Computed values

Calculations on a nanosheet of Br6 Sr1 Th1 (space group Pmma, orthorhombic) (thickness 1 layer) with PET-OMat-S+D3(BJ) (machine-learned potential) yield a cleavage energy of 0.2 J/m2.

Calculations on a nanosheet of Hf1 Pt1 Se6 Sn1 (space group Cm, monoclinic) (2L) with HSE06+D3 yield a cleavage energy of 0.3 J/m2.

Calculations on a sheet of GaAlSeS (space group P-3m1) (1 layer) with LDA yield a cleavage energy of 0.2 J/m2.

Calculations on a nanosheet of Ca1 Mg1 P2 Se6 (space group R3, rhombohedral) (4L) with HSE06+D3 yield a cleavage energy of 0.2 J/m2.

Calculations on a nanosheet of Se6 Sn1 V1 Zr1 (space group Cm, monoclinic) (2L) with r²SCAN+D3(BJ) yield a cleavage energy of 0.4 J/m2.

With HSE06+D3, we obtain for a sheet of RhPoBr (space group C2/m) (1 layer) a cleavage energy of 0.3 J/m2.

With rVV10, we obtain for a nanosheet of As1 Bi1 Se3 (space group R3m, rhombohedral) (thickness 1 layer) a cleavage energy of 0.4 J/m2.

Calculations on a nanosheet of Cl1 Hg1 Te1 (space group P-1, triclinic) (4L) with PET-OMAD-S+D3(BJ) (machine-learned potential) yield a cleavage energy of 0.6 J/m2.